Calculated properties

WO3 (space group Cc) | CAM-B3LYP | calculated band gap 5.6 eV; vs observed: WO3 (phase not stated): band gap = 2.8 eV (indirect, approximate)
RhCo2Ni (11-20) (space group P3m1), 6.4 Å film | HSE06 | calculated band gap 0.0 eV
CsMgZn3P3 (space group Pmm2) | HSE06 | calculated band gap 1.3 eV
MnIr4 (110) (space group I4/m), 12.7 Å film | HSE06 (remark: not the ground state) | calculated band gap 0.0 eV